Computed values

r2SCAN+rVV10 with HSE06 band edges run on Fm-3m CaO(100) on an I4/mmm OsAl2(001) substrate finished: VBM of CaO relative to OsAl2 = -4.61 eV, CBM of CaO relative to OsAl2 = -0.34 eV
HSE06 run on I-42d AgAlS2(103) on an I-42d AgGaS2(103) substrate, fit 4 (remark: not checked against measurements) finished: VBM of AgAlS2 relative to AgGaS2 = -0.33 eV, CBM of AgAlS2 relative to AgGaS2 = 0.58 eV
r2SCAN+rVV10 with HSE06 band edges run on Pna21 MgSiN2(010) on I41/a BaWO4(101) finished: VBM of MgSiN2 relative to BaWO4 = 2.35 eV, CBM of MgSiN2 relative to BaWO4 = 1.73 eV
r2SCAN+rVV10 with HSE06 band edges run on R-3c Ga2O3(10-11) on a Fm-3m SrS(100) substrate finished: VBM of Ga2O3 relative to SrS = -1.88 eV, CBM of Ga2O3 relative to SrS = -0.66 eV
r2SCAN+rVV10 with HSE06 band edges run on P-3m1 HfSe2(0001) on a P63/mmc BN(0001) substrate finished: VBM of HfSe2 relative to BN = 0.95 eV, CBM of HfSe2 relative to BN = -3.57 eV
r2SCAN+rVV10 with HSE06 band edges run on Fd-3m La2Hf2O7(110) on a Cc Ga2Se3(010) substrate finished: VBM of La2Hf2O7 relative to Ga2Se3 = -2.11 eV, CBM of La2Hf2O7 relative to Ga2Se3 = 1.74 eV
r2SCAN+rVV10 with dielectric-dependent hybrid r2SCAN band edges run on I-42d ZnGeAs2(100) on a F-43m BeTe(100) substrate, fit 2 (remark: not checked against measurements) finished: VBM of ZnGeAs2 relative to BeTe = 0.21 eV, CBM of ZnGeAs2 relative to BeTe = -1.53 eV
r2SCAN+rVV10 with HSE06 band edges run on P63mc BeO(10-10) on a P42/mnm FeGa3(111) substrate finished: VBM of BeO relative to FeGa3 = -3.89 eV, CBM of BeO relative to FeGa3 = 4.78 eV